Relaxed structures from a DFT study of Cl on C's site next to vanadium (V, which isn't a vacancy) on Si's site in SiC (P63mc); 4H polytype, on the hexagonal site of C and the hexagonal site of Si

They can include metastable forms, forms that only their symmetry keeps from distorting, and reference structures, such as a clean host or a free molecule. Many lattices were held, and may come from another functional. Learned potentials proposed many of the starting structures, and made any amorphous part.

A supercell with the defect (79 C, 1 Cl, 79 Si and 1 V atoms, charge -1, net moment 1 μB), relaxed in HSE06:
160
Lattice="-6.1558 10.6622 0 7.6948 -2.6655 -10.0772 -12.3116 -5.3311 0" pbc="T T T"
Si -0.032 -5.319 -10.071
Si 1.545 -2.649 -10.063
Si 4.611 -2.634 -10.059
Si -3.081 -0.035 -10.067
Si 0.022 -0.027 -10.072
V -4.802 2.561 -10.071
Si 1.583 2.658 -10.071
Si 0.012 5.336 -10.062
Si -1.278 2.514 -9.962
Si -3.078 5.864 -9.873
C -6.154 -5.325 -8.199
C -3.076 -5.333 -8.199
C -7.703 -2.665 -8.207
C -4.615 -2.663 -8.199
C -1.53 -2.66 -8.202
C 1.528 -2.653 -8.172
C 4.634 -2.648 -8.17
C -9.235 -0.002 -8.191
C -6.162 -0.006 -8.192
C -3.071 -0.003 -8.182
C 0.006 0 -8.181
C 3.079 0 -8.187
C -10.776 2.655 -8.206
C -7.701 2.662 -8.191
C -1.518 2.655 -8.151
C 1.548 2.664 -8.181
C -6.154 5.337 -8.183
C 0.002 5.331 -8.179
C -4.624 2.659 -8.069
C -3.072 5.332 -8.118
Si -4.618 -6.231 -7.576
Si -6.163 -3.547 -7.575
Si -3.069 -3.55 -7.577
Si -0.005 -3.549 -7.55
Si -7.697 -0.893 -7.561
Si -4.62 -0.888 -7.554
Si -1.537 -0.895 -7.552
Si -9.237 1.777 -7.561
Si 3.086 1.774 -7.554
Si -7.695 4.44 -7.555
Si 1.545 4.442 -7.55
Si 1.54 -0.887 -7.544
Si 4.627 -0.878 -7.543
Si -6.167 1.769 -7.53
Si -3.088 1.767 -7.535
Si 0.028 1.762 -7.523
Si -4.626 4.435 -7.533
Si -1.529 4.446 -7.536
Si -3.075 7.141 -7.547
Si 0.002 7.117 -7.549
C -7.684 -6.206 -5.662
C -9.239 -3.554 -5.663
C -6.192 -3.529 -5.707
C -3.048 -3.537 -5.705
C -10.774 -0.89 -5.657
C -7.701 -0.886 -5.669
C -4.622 -0.891 -5.673
C -1.538 -0.888 -5.658
C 1.538 -0.885 -5.655
C -12.316 1.772 -5.658
C -9.236 1.771 -5.668
C -10.773 4.399 -5.708
C -7.701 4.441 -5.672
C -1.539 4.439 -5.651
C -6.155 7.109 -5.656
C -3.078 7.121 -5.651
C -6.172 1.768 -5.641
C -3.07 1.77 -5.644
C 0.004 1.774 -5.643
C -4.623 4.454 -5.643
Si -7.697 -2.66 -5.056
Si -4.619 -2.716 -5.055
Si -10.77 2.662 -5.053
Si -9.285 5.356 -5.057
Si -9.223 -5.333 -5.042
Si -6.091 -5.291 -5.033
Si -10.766 -2.666 -5.031
Si -1.54 -2.668 -5.047
Si -12.311 0.002 -5.032
Si -9.229 0.003 -5.04
Si -6.154 -0.009 -5.04
Si -3.086 -0.011 -5.038
Si -0.002 -0.005 -5.03
Si -13.848 2.683 -5.041
Si -7.702 2.673 -5.04
Si -4.623 2.666 -5.047
Si -1.54 2.662 -5.027
Si -6.171 5.329 -5.039
Si -3.082 5.341 -5.037
Si -4.617 7.999 -5.034
Si -10.781 6.215 -3.251
C -9.254 -5.335 -3.159
C -7.694 -2.659 -3.167
C -4.619 -2.595 -3.157
C -9.232 0 -3.151
C -13.86 2.654 -3.158
C -10.762 2.665 -3.16
C -4.618 2.664 -3.155
C -9.172 5.293 -3.158
C -10.772 -2.667 -3.145
C -12.308 0.001 -3.146
C -6.158 0 -3.149
C -3.077 0.003 -3.149
C -0.011 -0.004 -3.145
C -7.693 2.662 -3.147
C -1.537 2.669 -3.143
C -12.381 5.292 -3.106
C -6.15 5.33 -3.146
C -3.077 5.327 -3.15
C -7.701 7.989 -3.146
C -4.622 7.997 -3.145
Si -10.783 -4.447 -2.521
Si -7.731 -4.432 -2.521
Si -12.309 -1.774 -2.517
Si -9.229 -1.775 -2.52
Si -6.156 -1.772 -2.528
Si -3.083 -1.769 -2.524
Si -13.853 0.884 -2.523
Si -10.764 0.89 -2.52
Si -7.69 0.889 -2.526
Si -4.62 0.889 -2.526
Si -1.545 0.891 -2.519
Si -12.319 3.519 -2.519
Si -15.387 3.556 -2.524
Si -9.223 3.551 -2.528
Si -6.155 3.552 -2.525
Si -3.081 3.551 -2.523
Si -7.687 6.207 -2.526
Si -4.613 6.219 -2.527
Si -6.161 8.879 -2.52
C -12.314 3.372 -0.67
C -14.011 6.304 -0.673
C -10.817 -4.445 -0.628
C -12.314 -1.775 -0.626
C -9.248 -1.758 -0.625
C -6.204 -1.758 -0.634
C -13.866 0.852 -0.63
C -10.757 0.868 -0.625
C -7.689 0.892 -0.628
C -4.621 0.903 -0.632
C -1.546 0.902 -0.626
C -9.223 3.524 -0.616
C -3.083 3.546 -0.628
C -15.389 3.553 -0.626
C -6.15 3.554 -0.622
C -7.652 6.218 -0.611
C -4.604 6.221 -0.631
Cl -10.654 6.292 -0.648
C -9.183 8.918 -0.627
C -6.156 8.879 -0.625
Si -10.78 -2.666 -0.007
Si -12.31 -0.004 -0.006
Si -9.226 0.001 -0.004
Si -0.025 -0.003 -0.008
Si -13.864 2.616 -0.007
Si -4.614 2.664 -0.001
Si -1.539 2.67 -0.005
Si -15.44 5.339 -0.006
Si -3.081 5.315 -0.009
Si -4.614 7.996 -0.003
